| Crystal | Case | Method | Remark | Result |
|---|---|---|---|---|
| a-GaZnO (Ga:Zn = 5:1) | Ga atom (neighbours O at 1.90, 1.92, 1.94 and 2.05 Å; H at 1.60 Å; nearest metal Ga at 2.80 Å; 1.6 Å from the defect) at two interstitial H from a split H2 (charge 0; as one H on metal and a hydroxyl; the metals nearest to either H are Ga at 1.6 Å, Ga at 2.4 Å, Ga at 2.5 Å, Zn at 2.8 Å and Ga at 3.0 Å) | LAK on r2SCAN geometries | such values missed their lab check; a learned potential made the glass | ⁷¹Ga quadrupole coupling constant (C_Q) 19.9 MHz; η (EFG) 0.62 |
| a-InGaO (In:Ga = 1:5) | Ga atom (bonded to 4 O; 3.25 Å from the defect) at an O vacancy holding two H (charge 0; as two H on metals; the missing O was bonded to 3 Ga; nearest metals Ga at 1.9 Å, Ga at 1.9 Å, Ga at 2.1 Å, Ga at 3.1 Å and Ga at 3.6 Å) | r²SCAN | such values missed their lab check; a learned potential made the glass | ⁷¹Ga quadrupole coupling constant (C_Q) -16.5 MHz; η (EFG) 0.47 |
| a-In–Ga–Zn–O with cation ratio In:Ga:Zn = 5:1:6 | Ga atom (bonded to 4 O at 1.83 to 1.87 Å), undefected host, quenched structure no. 5 | r²SCAN | such values missed their lab check; a learned potential made the glass | ⁷¹Ga quadrupole coupling constant (C_Q) 6.0 MHz; η (EFG) 0.14 |
| a-In–Ga–Zn–O with cation ratio In:Ga:Zn = 3:2:1 | Ga atom (bonded to 4 O; 3.76 Å from the defect) at interstitial H (charge -1; as a hydroxyl; nearest metals Ga at 2.5 Å, In at 2.6 Å, Zn at 2.6 Å, Zn at 3.0 Å and In at 3.1 Å) | r²SCAN | such values missed their lab check; a learned potential made the glass; it may ionize in a larger cell; metals trap two of the electrons, and in HSE06 such forms are almost never as stable as charge +1; includes a lasting rearrangement of the glass | ⁷¹Ga quadrupole coupling constant (C_Q) 16.5 MHz; η (EFG) 0.27 |
| a-In–Ga–Zn–O with cation ratio In:Ga:Zn = 1:4:1 | Ga atom (neighbours O at 1.83, 1.84 and 1.89 Å; H at 1.56 Å; nearest metal Ga at 3.12 Å; 1.5 Å from the defect) at an O vacancy holding two H (charge +2; as one H on metal and a hydroxyl; the missing O was bonded to 3 Ga; nearest metals Ga at 1.5 Å, Zn at 2.9 Å, Ga at 3.0 Å, Ga at 3.0 Å and Ga at 3.0 Å) | r²SCAN | such values missed their lab check; a learned potential made the glass; includes a lasting rearrangement of the glass | ⁷¹Ga quadrupole coupling constant (C_Q) -19.7 MHz; η (EFG) 0.44 |
| a-InGaZnO4 cooled at a rate of 3 × 10¹² K/s | Ga atom (bonded to 5 O; to 4 O without the defect; 3.79 Å from the defect) at an O vacancy holding two H (charge +2; as one H on metal and a hydroxyl; the missing O was bonded to 2 In and 2 Zn; nearest metals In at 2.1 Å, In at 2.1 Å, Zn at 2.2 Å, Zn at 2.5 Å and Ga at 3.4 Å) | r²SCAN | such values missed their lab check; a learned potential made the glass | ⁷¹Ga quadrupole coupling constant (C_Q) 26.0 MHz; η (EFG) 0.88 |
| amorphous In-Ga-Zn oxide (In:Ga:Zn = 3:1:2) | Ga atom (bonded to 4 O; 3.81 Å from the defect) at interstitial H (charge +1; as a hydroxyl; nearest metals Zn at 2.3 Å, Zn at 2.5 Å, Zn at 2.8 Å, Ga at 3.1 Å and Zn at 3.1 Å) | HSE06 on r2SCAN geometries | such values missed their lab check; a learned potential made the glass | ⁷¹Ga quadrupole coupling constant (C_Q) 11.1 MHz |
| a-GaZnO (Ga:Zn = 1:1) | Ga atom (bonded to 4 O; 3.03 Å from the defect) at interstitial H (charge -1; as a hydroxyl; nearest metals Zn at 2.2 Å, Ga at 2.5 Å, Zn at 2.5 Å, Zn at 2.7 Å and Ga at 3.0 Å) | LAK on r2SCAN geometries | such values missed their lab check; a learned potential made the glass; metals trap two of the electrons; the sign means little, as η is near 1 | ⁷¹Ga quadrupole coupling constant (C_Q) 14.4 MHz |